First-principles data

Task: estimate the RPBE result for clean TiC(100) with adsorbed CO (molecularly adsorbed at 0.82 per nm²).
Answer: shortest bond from adsorbate C to surface C 1.32 Å